First-principles data

compound & space group & system & method & remark & result \\
\hline
amorphous indium gallium zinc oxide with an atomic ratio of In:Ga:Zn = 3:1:2 & - & O atom (bonded to 1 In, 1 Ga and 1 Zn; to 3 In without the defect; 3.93 Å from the defect) at interstitial H (charge -1; as a hydroxyl; nearest metals Zn at 2.2 Å, In at 2.5 Å, In at 2.7 Å, Ga at 3.3 Å and Ga at 3.3 Å) & r2SCAN meta-GGA & not checked against measurements; a learned potential made the glass; the structure isn't a minimum in HSE06; it may ionize in a larger cell; metals trap two of the electrons, and in HSE06 such forms are almost never as stable as charge +1; includes a lasting rearrangement of the glass; without the cell's charged background, about 0.2 eV higher per unit of positive charge; with the core hole its sign may differ & initial-state O 1s binding-energy shift (relative to its element's mean in the defect-free film) -0.09 eV; initial-state O 1s binding-energy shift (relative to the same atom without the defect) 0.76 eV \\
Ru(0001)-(1×1)-H with H in all fcc hollows & - & surface Ru atom (bonded to 2 H and 9 Ru; level with the adsorbate-free surface's top heavy atom; one of 3 alike) beside reacted CF3 (turned into CHF3 (with H from the slab, with no bond to the surface)), surface concentration Γ = 0.99 nm⁻² & r2SCAN ΔSCF on r2SCAN+rVV10 geometries & its lab check passed, but had no case like this; other products may be lower & core-level Ru 3d5/2 binding energy (from the Fermi level, calibrated to one measured line) 279.75 eV; core-level Ru 3d5/2 binding-energy shift (relative to the substrate's own line) -0.24 eV; initial-state part of the Ru 3d5/2 shift (relative to the substrate's own line) -0.18 eV; final-state (screening) part of the Ru 3d5/2 shift (relative to the substrate's own line) -0.06 eV \\
methylated amorphous SiO2 (a model of SiOCH), with 2.8 Si-CH3 and 1.4 OH per nm² & - & (benzene)(1,3-cyclohexadiene)ruthenium adsorbed on a full inhibitor layer of acetic acid (bound by AcOH + OH* → C2H3O2* + H2O; 0.7 per nm²), 1.45 nm² cell & transition-state theory on optB88-vdW//r2SCAN+rVV10 & not checked against measurements; one patch of a glass that a learned potential made; the slab may have a lower form; with estimated vibrations & log10 of the rate constant of molecular desorption in s⁻¹ (150 °C) 9.8; log10 of the rate constant of molecular desorption in s⁻¹ (250 °C) 11.4; log10 of the rate constant of molecular desorption in s⁻¹ (350 °C) 12.4 \\
amorphous indium gallium zinc oxide with an atomic ratio of In:Ga:Zn = 1:3:6 & - & O atom (bonded to 1 Ga and 2 Zn at 1.84 to 1.98 Å), defect-free, melt-quenched sample 3 & r2SCAN with semicore states & such values missed their lab check; a learned potential made the glass & quadrupole coupling C_Q of ¹⁷O 4.19 MHz \\
InGaZnO$_4$ with an amorphous structure & - & O atom (neighbours Ga at 1.84 Å (which has 4 O), In at 2.11 Å (5 O), In at 2.14 Å (5 O)), pristine, quenched model 3, 1 eV broadening, energies calibrated against the measured ZnO peak & LAK with a full core hole on r2SCAN geometries & not checked against measurements; a learned potential made the glass & peak cross-section of the O K-edge absorption (1st of 3 peaks) 0.68 Mb; peak cross-section of the O K-edge absorption (2nd of 3 peaks) 0.86 Mb; peak cross-section of the O K-edge absorption (3rd of 3 peaks) 0.47 Mb \\
o-hafnium oxide & Pca2$_1$ & C-on-Hf substitution (CHf) & DD-RSH-CAM & a further charge may be stable & lowest stable charge -4 e \\
V_O with added F near the a-Al$_2$O$_3$/a-InGaZnO$_4$ interface & - & a-InGaZnO$_4$ side of interface 1, d = 0.2 Å & r2SCAN meta-GGA & one site in one model; a lower structure may be missing; not checked against measurements & binding energy (positive if bound) relative to interstitial F 6.3 Å into the amorphous InGaZnO4 (Fermi level at the VBM of amorphous InGaZnO4) 0.87 eV; binding energy (positive if bound) relative to interstitial F 6.3 Å into the amorphous InGaZnO4 (Fermi level at mid-gap of amorphous InGaZnO4) 1.65 eV \\
Rh & Fm-3m & free-standing 0.43 nm diameter [100] nanowire, 4 atoms per repeat & RPBE on rescaled r2SCAN geometries & not checked against measurements & excess energy over the bulk crystal (0 K) 1.898 eV/atom; excess energy per nominal surface area (0 K) 2.31 J/m² \\
gaseous RhO(OH)2 & - & name: dihydroxooxorhodium & ωB97X-D3(BJ) & - & shortest Rh-O distance (center to ligand) 1.645 Å; longest Rh-O distance (center to ligand) 1.846 Å; smallest O-Rh-O angle 116 degrees; largest O-Rh-O angle 122 degrees \\
Pca2_1 HfO$_2$:(La,Sc) with 3.12% La and 3.12% Sc on the cation sublattice and 1.56% charge-compensating V_O on the O sublattice & - & mechanically free, single SQS configuration Hf$_{30}$LaScO$_{63}$, uniform polarization flip, spacer layers turn polar and polar layers turn into spacers & r2SCAN+rVV10 & another path to the same state is lower & volume per cation site (at the transition state) 35.45 Å³; theoretical band gap (at the transition state) 4.07 eV \\
Ge–H bond rupture by F⁻(aq) in the Ge model cluster GeH(GeH$_3$)$_2$–H & - & 1 further explicit water, etchant at 1 mol/L, direct path with no adduct & ωB97M-V/C-PCM//B3LYP-D4 & this method missed its lab check; the change with temperature is unreliable; with so few waters the separated reactants lie too high, so the etchant seems too reactive; ωB97M-V's barriers for Ge and SiGe are far above those from measured etch rates & log10 of the Eyring rate per bond in s⁻¹ (80 °C, 1 mol/L of etchant) -12.1 \\
gaseous MoCp(CO)(NO) & - & name: carbonyl(cyclopentadienyl)(nitrosyl)molybdenum & ωB97X-D3(BJ) & - & zero-point energy 2.776 eV \\
Si(110) with one H on each top Si atom & - & etch step (*Si)(*SiH)SiF2 + H2O(g) → (*Si)SiF2(OH) + *SiH2 (H2O breaking the Si-Si chain bond; once the site has reacted with 1 HF), cell area 1.25 nm² & RPBE//r2SCAN+rVV10 & r2SCAN+rVV10 missed its lab check on barriers & activation barrier (from the adsorbed state) 1.49 eV; transition-state energy (relative to the separated reactants) 1.51 eV; reverse barrier 1.03 eV \\
Al$_2$Zr$_3$ & P4$_2$/mnm & r2SCAN-relaxed structure & HSE06 + Boltzmann transport with a constant relaxation time & the same calculation in r2SCAN missed its lab check on Hall coefficients for a constant mean free path; so anisotropic that a polycrystal's value can lie far from the mean & ordinary weak-field Hall coefficient at 295 K (negative if electron-like) (field along a) 0.589 ×10⁻¹⁰ m³/C; ordinary weak-field Hall coefficient at 295 K (negative if electron-like) (field along c) 8.62 ×10⁻¹⁰ m³/C; ordinary weak-field Hall coefficient at 295 K (negative if electron-like) (averaged over directions) 3.27 ×10⁻¹⁰ m³/C \\
gaseous SiOF(OH) & - & name: fluoro(hydroxo)oxosilicon & ωB97X-D3(BJ) & - & Hirshfeld charge on the Si atom 0.70 e; Hirshfeld charge on the lone O on the central Si -0.48 e; Hirshfeld charge on the F atom -0.16 e; Hirshfeld charge on the hydroxo ligand -0.07 e \\
RuAl (ruthenium aluminide) & Pm$\bar{3}$m & vacancy-mediated migration of Pt, substitutional on the Al site, paired with an Al vacancy, chemical potentials limited by the elemental phases or spontaneous vacancy formation, competing compounds neglected & optB86b-vdW on r2SCAN geometries & the same calculation in r2SCAN missed its lab check; a lower, disordered structure isn't counted; a structure wasn't relaxed in its final electronic state; an upper bound; the vacancy wasn't relaxed in its final electronic state; diffusion in real samples may be far faster & activation energy of diffusion with equilibrium vacancies (Ru-rich) 5.28 eV; activation energy of diffusion with equilibrium vacancies (Al-rich) 6.54 eV \\
2,2,6,6-tetramethyl-3,5-heptanedione (enol) adsorbed on Si0.5Ge0.5(100)-(2×1), with one H on each dimer atom & - & undissociated, 0.41 molecules/nm² & rev-vdW-DF2//r2SCAN+rVV10 & not checked against measurements; one random arrangement of the alloy; at best metastable, as a reacted form is lower in r2SCAN+rVV10 & adsorption energy (negative if bound) -0.49 eV \\
Zr (zirconium) & P6$_3$/mmc & I2 stacking fault on (0001), 3% compressive strain normal to the plane, including the work done against the constant normal stress & LDA on r2SCAN geometries & not checked against measurements & fault energy 160 mJ/m² \\
bare TiN(100) & - & ordered monolayer of the phosphonic acid C6H7O3P (R-PO(OH)2 → RPO3H* + ½ H2, R = phenyl), 4.48 molecules per nm², 2 per cell & BEEF-vdW on rev-vdW-DF2 geometries & this kind of calculation missed its lab check; such changes were mostly too negative & change in work function on coating 0.21 eV \\
gas-phase dissociation GaH2(OtBu)⁺ → GaH2 + OtBu⁺ (rearranged) & - & - & ωB97M-V//ωB97X-D3(BJ) & not checked against measurements & dissociation energy at 0 K 0.91 eV \\
an adlayer of atomic N on Si-terminated CoSi2(111) & - & 1.12 nm² cell & r2SCAN+rVV10//rev-vdW-DF2 & not checked against measurements; the surface itself rearranges; at best metastable in rev-vdW-DF2; lies above a mixture of thinner and denser layers in rev-vdW-DF2; may be too high, as it was run without spin & mean formation energy per adsorbate (5.4 per nm², against N2(g)) -0.02 eV \\
reaction AlCpCl2* → AlCl2* + (Cp)* on Al-terminated Al3Ta(110) & - & - & harmonic transition-state theory on r2SCAN+rVV10//rev-vdW-DF2 & the same calculation in rev-vdW-DF2 missed its lab check on barriers; the saddle has no imaginary mode on a rigid slab & log10 of the forward rate constant in s⁻¹ (200 °C) 6.0; log10 of the forward rate constant in s⁻¹ (300 °C) 7.2; log10 of the forward rate constant in s⁻¹ (400 °C) 8.0; log10 of the backward rate constant in s⁻¹ (300 °C, per site at unit coverages) 10.9; log10 of the reaction probability per collision from the gas (300 °C) 0.0 \\
gas-phase reaction MoF6 + Si(NH2)(OSiH3)3 → Mo(NHSi(OSiH3)3)F5 + HF & - & second reactant: a molecular model of an amino group on oxide; surface modeled: silicon oxynitride & ωB97X-D3(BJ) & - & reaction entropy at 298 K and 1 bar -34.9 J/(mol K); zero-point contribution to the reaction enthalpy -4.7 kJ/mol \\
Cl-loss channel forming SiBr⁻ in DEA to gaseous SiClBr & - & - & PBE0-D3(BJ)//ωB97X-D3(BJ) & not checked against measurements & thermochemical threshold energy at 0 K 2.94 eV \\
cleavage of the Al(OH)$_2$–H bond in gas-phase AlH(OH)$_2$ & - & - & r2SCAN-D4//ωB97X-D3(BJ) & not checked against measurements & bond dissociation energy at 0 K 3.46 eV \\
pair of neutral Co and Ba atoms in vacuum & - & lowest of the calculated electronic states & scalar-relativistic r2SCAN & - & highest occupied orbital energy (2.2 Å apart) -3.20 eV \\
amorphous indium gallium zinc oxide with an atomic ratio of In:Ga:Zn = 2:1:2 & - & Zn atom (bonded to 5 O; 3.66 Å from the defect) at an O vacancy holding two H (charge 0; as two H on metals; the missing O was bonded to 2 In, 1 Ga and 1 Zn; nearest metals Zn at 1.9 Å, In at 2.2 Å, Ga at 2.3 Å, In at 2.6 Å and Zn at 3.1 Å) & HSE06 on r2SCAN geometries & such values missed their lab check; a learned potential made the glass; includes a lasting rearrangement of the glass & quadrupole coupling C_Q of ⁶⁷Zn 20.7 MHz \\
gaseous InCl3(OH2)⁻ & - & doublet, in loosely held pieces, anion of: aquatrichloroindium & ωB97X-D3(BJ) & - & Hirshfeld charge on the In atom 0.27 e; least positive Hirshfeld charge on one Cl atom -0.40 e; most positive Hirshfeld charge on one Cl atom -0.37 e; Hirshfeld spin population on the In atom 0.69; lowest Hirshfeld spin population on one Cl atom 0.10; highest Hirshfeld spin population on one Cl atom 0.11 \\
pair of neutral Se and Pd atoms in vacuum & - & lowest-lying state found, measured from the free-atom dissociation limit & scalar-relativistic Hartree-Fock & not checked against measurements & interaction energy (0.8 Å apart) 457.1 eV; interaction energy (0.9 Å apart) 287.3 eV; interaction energy (1 Å apart) 178.1 eV; interaction energy (1.1 Å apart) 109.5 eV; interaction energy (1.2 Å apart) 67.98 eV; interaction energy (1.3 Å apart) 42.57 eV \\
a free-standing (101) film of 8 cation layers cut from tetragonal (P42/nmc) Hf0.5Zr0.5O2 & - & indexed on a 3.6 × 3.6 × 5.2 Å cell, Hf and Zr in alternate planes, bare & r2SCAN on r2SCAN+rVV10 geometries & not checked against measurements & surface energy (mean of both faces) 1.28 J/m2; energy relative to the bulk monoclinic (P21/c) phase 338.8 meV per cation; energy of the crystal that it was cut from relative to the bulk monoclinic (P21/c) phase 114.1 meV per cation; magnitude of the difference between its faces' vacuum levels 0.02 eV \\
fluorinated rutile SnO2(110), with 4.7 terminal F and 4.7 bridging F per nm² & - & band of the skeletal bend at Sn bonded to two F and four O (mixed with the symmetric Sn-F stretch of F bonded to two Sn; 2 modes per cell), simulation cell of 1.3 nm² & DFT (PBEsol) & not checked against measurements; rough, from few k-points & infrared intensity (per cell, summed over both in-plane directions) 0.1 km/mol \\
α-PbO$_2$-type TiO$_2$ with 1 Zn and 1 W both substituting for Ti per 8 formula units & - & energetically preferred among sampled configurations, mechanically free, C2 structure & HSE06 on r2SCAN+rVV10 geometries & not checked against measurements; the α-PbO2-type cell's phonons weren't tested & theoretical band gap 3.89 eV \\